First-principles data

compound & symmetry & functional & E_pl of the lowest plasmon mode (best-conducting or average polarization) [eV] \\
\hline
Li2ZnIn2 & R-3m & r2SCAN, for the best-conducting or the mean polarisation & 11.24 \\